First-principles data

a-SiO2 (4.1 OH/nm²), reaction O-[C2H6ClSi]* + HfCl4 → O-HfCl3* + [C2H6ClSi]Cl at a full inhibitor layer of dichlorodimethylsilane (bound by SiMe2Cl2 + H* → SiC2H6Cl* + HCl; 2.8 per nm²), 1.45 nm² cell by r2SCAN+rVV10 (remark: one patch of a glass that a learned potential made; the slab has a lower form) → length of the reacting Si–Cl bond in the transition-state structure 2.28 Å, length of the reacting Hf–O bond in the transition-state structure 2.11 Å, length of the reacting Si–O bond in the transition-state structure 2.29 Å, length of the reacting Hf–Cl bond in the transition-state structure 2.60 Å